DFT results

the reaction cyclo[CH2CH2CH2CH2CH]* → cyclo[CH2CH2CH2CHCH]* + H* on Mo/N-terminated β-Mo2N(001)
functional: optB88-vdW//rev-vdW-DF2
remark: the same calculation in rev-vdW-DF2 missed its lab check
transition-state energy relative to the adsorbed reactant: 0.49 eV

hafnon (HfSiO4), migration of the N_O–V_O pair, path: the lowest for long-range travel along one line, charge -1
functional: DFT (r2SCAN)
remark: not checked against measurements
migration barrier Em: 4.06 eV

amorphous SiOCN with 11% H (modelled as Si40O40N18C10H14), reaction Si-O + H2S → Si-SH + H-O of one molecule with one Si-O bond, at one 1.66 Å bond picked as typical, with the attacked Si bonded to 2 O, 1 N and 1 C, and the leaving O to 2 Si at an angle of 120° to the bond
functional: PBE0-D3(BJ) on r2SCAN+rVV10 geometries
remark: not checked against measurements; the glass is a bond-switching model
pre-reactive complex energy relative to the separated reactants (free molecule and empty glass): -0.05 eV

AlN, defect pair of a Zr-for-Al substitution and H in an interstitial position, charge +1, spin 1/2, about Cs symmetry, nucleus: Al with 4 N at 1.88 to 1.90 Å, 3.63 Å from the atom with the most spin
functional: PBEsol on HSE06 geometries
remark: this charge is never the stable one; the isotropic part lacks core polarization
²⁷Al isotropic hyperfine coupling constant: 11.2 MHz
b(²⁷Al) = (A∥ − A_iso)/2: 0.88 MHz

WSi2 [I4/mmm], Si_W–V_W defect complex
functional: DFT (r2SCAN)
remark: this method missed its lab check on diffusion in compounds; may not be converged with the cell's size
effective defect formation energy in the stoichiometric compound at 300 °C: 5.68 eV

monoclinic HfO2 [P21/c], defect pair of a Si-for-Hf substitution and a W-for-Hf substitution, charge -2, spin 1, about C1 symmetry, nucleus: O with 3 Hf at 2.04 to 2.15 Å, 2.76 Å from the atom with the most spin
functional: PBEsol on HSE06 geometries
remark: may be spin-contaminated
¹⁷O isotropic hyperfine coupling constant: -19.6 MHz
anisotropic ¹⁷O hyperfine coupling constant b (A∥ = a + 2b): -2.51 MHz
¹⁷O quadrupolar coupling constant CQ: 1.55 MHz
atomic spin population (Voronoi partitioning): 0.059 electrons

vacuum-separated Hf0.5Zr0.5O2 (101) slab containing 8 cation planes and constructed from the non-centrosymmetric orthorhombic structure (space group Pca2_1), polar axis c, Hf and Zr in alternate planes, with 3 H2O taken up on each face and 1 × (H⁺ taken off on the positive face and H⁺ added on the negative face) per 37 Å² cell
functional: r2SCAN+rVV10
remark: not checked against measurements; sensitive to the arrangement of H; the k-mesh can miss a band edge
electron affinity of the negative polar surface: 1.07 eV

MoP [P-6m2], isolated [0001] nanowire with a diameter of 2.05 nm, made, 73 atoms per repeat, as Mo37P36, 300 K, current along the wire
functional: RPBE on rescaled r2SCAN geometries
remark: not checked against measurements; functionals differ widely on its moments; its moments gain little, and may vanish with more k-points
ballistic conductance for a Fermi level shift of -0.2 eV: 21.3 G₀
ballistic conductance for a Fermi level shift of -0.1 eV: 17.7 G₀
ballistic conductance for a Fermi level shift of +0.1 eV: 19.9 G₀
ballistic conductance for a Fermi level shift of +0.2 eV: 17.8 G₀

amorphous In-Ga-Zn oxide (In:Ga:Zn = 5:1:6), O atom (bonded to 2 In and 2 Zn; 3.69 Å from the defect) at an O vacancy with one H 2.5 Å away (charge -1; as H on metal; the missing O was bonded to 3 In; the metals nearest to the vacant site are In at 1.9 Å, In at 2.2 Å, In at 2.4 Å, In at 2.5 Å and Ga at 3.6 Å)
functional: DFT (r2SCAN)
remark: such values missed their lab check; a learned potential made the glass; it may ionize in a larger cell; metals trap two of the electrons, and in HSE06 such forms are almost never as stable as charge +1; includes a lasting rearrangement of the glass
C_Q (e²qQ/h) of ¹⁷O: -2.17 MHz
EFG tensor asymmetry: 0.23

interstitial O near the interface of a-SiO2 on a-InGaZnO4 (interface model 2), 1.1 Å into the amorphous SiO2 from interface 2, bonded to 1 In + 1 O at charge +1, bonded to 3 In at charge -2
functional: hybrid DFT (HSE06)
remark: one site in one model; a metastable level; the glass itself may hold the carrier; includes a wider rearrangement of the stack; the defect moves or rebonds away from this site; not converged with the cell's size; this method missed its lab check
(-1/-2) charge transition level above the a-SiO2 VBM: 1.70 eV
EC − Et (-1/-2, a-SiO2): 5.77 eV

CHNH* → CNH* + H* step on the (001) face of Al/Cu-terminated η2-CuAl, indexed with b < c < a
functional: optB88-vdW//rev-vdW-DF2
remark: not checked against measurements
energy of reaction with all species adsorbed separately: 1.12 eV

amorphous In-Ga oxide (In:Ga = 1:5), Ga atom (bonded to 5 O; 2.73 Å from the defect) at interstitial H (charge -1; as a hydroxyl; nearest metals Ga at 2.3 Å, Ga at 2.7 Å, Ga at 2.7 Å, Ga at 2.7 Å and In at 2.8 Å)
functional: DFT (r2SCAN)
remark: not checked against measurements; a learned potential made the glass; metals trap two of the electrons, and in HSE06 such forms are almost never as stable as charge +1; includes a lasting rearrangement of the glass; without the cell's charged background, about 0.2 eV higher per unit of positive charge; with the core hole its sign may differ
initial-state Ga 1s core-level binding energy shift relative to the Ga average in the defect-free film: 0.04 eV
initial-state Ga 1s core-level binding energy shift relative to the same atom in the defect-free structure: 0.07 eV

gas-phase addition WOF4 + SiCl(CH3)3 → W(Si(CH3)3(O))ClF4
functional: r2SCAN-D4//ωB97X-D3(BJ)
remark: not checked against measurements
activation enthalpy ΔH‡ at 298 K for the singlet pathway from isolated reactants: 73.0 kJ mol⁻¹

bixbyite In2O3, Se-for-O substitution, charge +1, spin 1/2, about C1 symmetry, nucleus: In with 6 O at 2.16 to 2.22 Å, 3.44 Å from the atom with the most spin
functional: hybrid DFT (HSE06)
remark: this charge is never the stable one; the isotropic part lacks core polarization
indium-115 isotropic HFC constant: -55.0 MHz
¹¹⁵In dipolar hyperfine coupling T (A∥ = A_iso + 2T): -1.20 MHz

fully passivated Ge(100)-2×1 with one OH on each dimer atom along one side of the row and one H on each along the other, band of the Hf-O stretch of O bonded to Ge and Hf (mixed with the motion of the slab's own bonds; Ge-O stretch of O bonded to Ge and Hf; 2 modes per cell) at the reacting site after the step O-H* + Hf(NEtMe)4 → O-Hf(NEtMe)3* + HNEtMe, 1.3 nm² cell
functional: DFT (PBEsol)
remark: not checked against measurements; the product may have lower forms
infrared intensity per cell for polarization perpendicular to the surface: 2.0 km/mol

4H-SiC, Au-for-Si substitution, 4H polytype, charge -2, spin 1/2, on the hexagonal site of Si, about Cs symmetry, nucleus: Si with 4 C at 1.82 to 1.90 Å, 3.1 Å from the atom with the most spin, mean of 4 alike
functional: DD-PBE0 on HSE06 geometries
atomic spin population (Voronoi partitioning): 0.003 electrons

Ca and Hf co-doped wurtzite Al0.67Sc0.33N (4.17% and 4.17% of cation sites, respectively), stress-free, one quasi-random Al28Sc16Hf2Ca2N48 cell, single domain
functional: r2SCAN+rVV10
remark: not checked against measurements
e33: 2.58 C m⁻²
e31: -0.72 C m⁻²
e15: -0.26 C m⁻²
effective piezoelectric stress coefficient e31,f of a clamped film: -2.54 C m⁻²

aqueous [Pd(C2H3N3)2(H2O)2]²⁺ ion, square planar, singlet, ligand bound by 2 ring N, protonated at ring N ×2; ligand, in any protonation state: 1,2,4-triazole
functional: B3LYP-D4/C-PCM with no outer waters
shortest bond length from Pd to the ligand's ring N: 1.989 Å
longest bond length from Pd to the ligand's ring N: 1.995 Å
minimum Pd–O(H2O) bond distance: 2.071 Å
maximum Pd–O distance to coordinated water: 2.078 Å

In2O3 (Ia-3) with Re on 3.12% of the In sites (9.5×10²⁰ cm⁻³), periodic array of neutral dopants, site beside 6 O, at the undoped r2SCAN lattice, site symmetry -3, no spin-orbit coupling
functional: HSE06 on r2SCAN geometries
remark: this method missed its lab check
increase in the optical gap ΔEg,opt (undoped host, rigid bands, equal electron density): 1.213 eV
optical effective mass for the same electron doping modeled by a rigid Fermi-level shift in the undoped host: 0.375 m₀
unscreened plasma energy of the undoped host in the rigid-band approximation at the same electron concentration: 1.87 eV

aqueous Si–N cleavage of the Si(NHSiH3)F2-NHSiH3 cluster model of SiN_x with water as the reactant and NH3 as the promoter, 3 further explicit waters, etchant at 1 mol/L, associative path
functional: LC-ωPBE-D3(BJ)/SMD//B3LYP-D4
remark: this method missed its lab check; in ωB97M-V/SMD it lies below a neighboring minimum, so is no barrier from that side
relative Gibbs energy of the third transition state (hydrogen transfer, 25 °C, separated reactants = 0): 5.2 kJ mol⁻¹
G(TS4) − G(separated reactants) for Si-N cleavage at 25 °C: 13.1 kJ mol⁻¹

interstitial O atom in the vicinity of the a-ZrO2/a-Al2O3 interface, 0.9 Å into the amorphous Al2O3 from interface 1, bonded to 2 Al + 1 Zr at charge +2, bonded to 3 Al at charge -2
functional: hybrid DFT (HSE06)
remark: one site in one model; a metastable level; the defect moves or rebonds away from this site; its depth differs with its charge; this method missed its lab check
(0/-1) charge transition level above the a-ZrO2 VBM: 3.12 eV
EC − Et (0/-1, a-ZrO2): 1.94 eV
(0/-1) charge transition level above the a-Al2O3 VBM: 3.14 eV
EC − Et (0/-1, a-Al2O3): 2.30 eV

α-cristobalite SiO2(101) with 4.9 single silanols per nm², C atom (in a molecule with no bond to the surface; bonded to 3 H and O; one of 2 alike) of intact adsorbed SiMe2(OMe)2, coverage 0.61 per nm²
functional: r2SCAN+rVV10
d_C-H: 1.09 Å
d_C-O: 1.43 Å
height relative to the topmost heavy atom of the surface before adsorption: 1.1 Å

the aqueous cleavage of the Si-N bond of Si(NH2)3-N(SiH3)2 (a cluster model of silicon nitride) by water (helped by acetic acid), 3 further explicit waters, etchant at 1 mol/L, associative path
functional: r2SCAN-D4/SMD//B3LYP-D4
remark: this method missed its lab check; probably overstates the barrier, as another protonated group would leave first; ωB97M-V's Si-N barriers are far below those from measured etch rates
free energy of activation ΔG_act (25 °C, max. rise from reactants or any prior minimum, even off-path): 59.3 kJ mol⁻¹
log10 k (Eyring, per bond, k in s⁻¹, 25 °C, 1 M etchant): 2.4

a-InGaO (In:Ga = 1:1), O atom (bonded to 1 In and 2 Ga; 2.74 Å from the defect) at interstitial H (charge -1; as a hydroxyl; nearest metals Ga at 2.3 Å, Ga at 2.5 Å, In at 2.6 Å, Ga at 2.6 Å and In at 2.9 Å)
functional: DFT (r2SCAN)
remark: not checked against measurements; a learned potential made the glass; metals trap two of the electrons, and in HSE06 such forms are almost never as stable as charge +1; includes a lasting rearrangement of the glass; without the cell's charged background, about 0.2 eV higher per unit of positive charge; with the core hole its sign may differ
initial-state O 1s core-level binding energy shift relative to the O average in the defect-free film: 0.06 eV
initial-state O 1s core-level binding energy shift relative to the same atom in the defect-free structure: -0.42 eV

clean m-ZrO2(-111), intact adsorbed HBr, coverage 0.75 per nm²
functional: r2SCAN on r2SCAN+rVV10 geometries
remark: at best metastable, as a reacted form is lower
E_vac(with adsorbate) − E_vac(without adsorbate): -0.29 eV

amorphous In-Ga oxide (In:Ga = 2:1), In atom (with a share of the trapped electrons; neighbours O at 2.18, 2.24 and 2.31 Å; nearest metal Ga at 3.09 Å; 2.82 Å from the defect) at interstitial H (charge -1; as a hydroxyl; nearest metals Ga at 2.3 Å, In at 2.4 Å, In at 2.5 Å, In at 2.7 Å and In at 2.8 Å)
functional: HSE06 on r2SCAN geometries
remark: such values missed their lab check, which had only other elements; a learned potential made the glass; it may ionize in a larger cell; metals trap two of the electrons, and in HSE06 such forms are almost never as stable as charge +1
¹¹⁵In nuclear quadrupole coupling constant (C_Q): -334 MHz
EFG tensor asymmetry: 0.35

OH- and H-passivated Si(100)-2×1 (one of each per dimer, OH lining one side of the row and H the other), C atom (in C3HCoNO4; bonded to O and Co; one of 3 alike) of reacted Co(CO)3(NO) (turned into C3HCoNO4 (with H from the slab, on Si)), coverage 0.85 per nm²
functional: HSE06 ΔSCF on r2SCAN+rVV10 geometries
remark: not checked against measurements; the surface is metastable, as it has a lower form; other products may be lower; less sure, as electrons probably drifted into a level that the hole pulls down
C 1s BE shift (ref. C bound to O and Co in Co(CO)3(NO) gas): -2.35 eV

a-InGaZnO4 terminated by OH at an areal density of 6.9 nm⁻², band of the Ga-O stretch of OH bonded to Ga and W (mixed with the antisymmetric W-F stretch of F bonded to W; Ga-F stretch of F bonded to Ga and W; one mode per cell) at the reacting site after the step O-H* + WF6 → O-WF5* + HF, 1.2 nm² cell
functional: DFT (PBEsol)
remark: such values missed their lab check in r2SCAN+rVV10; one small patch, and a learned potential made the glass; the product may have lower forms
harmonic wavenumber: 566 cm-1

an O vacancy near the interface of SiO2 on the polar faces of Al0.25Ga0.75N, 4.7 Å into the amorphous SiO2 from interface 2, the N face, (000-1), of Al0.25Ga0.75N against SiO2, at a site bonded to 2 Si
functional: hybrid DFT (HSE06)
remark: one site in one model; a metastable level; its rebonding leaves an atom further out short of a bond; this method missed its lab check
vertical charge transition level above the Al0.25Ga0.75N VBM (charge +1 → +2): 0.32 eV
E_rel (q: +1 → +2, after the vertical transition): 1.97 eV
mass-weighted displacement ΔQ between charge states +2 and +1: 4.5 amu^½ Å

BP:Ge (F-43m, [Ge] = 2.7×10²¹ cm⁻³, 6.25% of the P sublattice), periodic array of neutral dopants, at the undoped r2SCAN lattice, no spin-orbit coupling
functional: TASK on r2SCAN geometries
remark: not checked against measurements
energy shift of the top of the valence band on doping, with the cores of the host atoms lined up: 0.326 eV
Bloch character retained by the valence band edge: 91 %
VBM weight on Ge: 7.9 %
conduction-band shift ΔEc relative to the undoped crystal, aligned at the host cores: 0.159 eV
spectral weight PKm(k) of the conduction band edge state: 97 %
fraction of the conduction band edge state on germanium: 2.4 %

β-Si3N4(10-10) with 4.5 NH2 and 4.5 NH per nm², etch step (*N)SiF3 + HF(g) + H2O(g) → *NH + H2O(g) + SiF4(g) (HF breaking the last Si-N back bond, with H2O as the proton's relay; once the site has reacted with 2 HF; the site also has a dative bond to *NH2), 1.32 nm² cell
functional: HSE06-D3(BJ)//r2SCAN+rVV10 with a ωB97M-V cluster correction
remark: r2SCAN+rVV10 missed its lab check on barriers
activation energy from the adsorbed state: 1.24 eV
ΔE‡ measured from the separated reactants: -0.21 eV
reverse barrier from the adsorbed products: 1.64 eV
effective barrier (largest energy rise from an earlier to a later state along the pathway, including desorption): 1.55 eV

CH4 adsorbate on graphite(0001), coverage 0.77 per nm², intact
functional: r2SCAN+rVV10
E_slab+ads − E_slab − E_ads,free: -0.15 eV